Computed values

Al3B5Sb8 [P3m1] by r2SCAN+D3(BJ) -> calculated density 5.474 g/cm3, mean nearest-neighbour distance 2.257 angstrom, cell length a 3.720 angstrom, lattice constant c 28.07 angstrom, average distance from the Sb site to the atoms in its nearest-neighbour shell 2.486 angstrom